Calculated properties

According to MACE-MPA-0 (machine-learned potential), LaAuPdGe2 (I-4m2) has a formation energy of -0.7 eV per atom.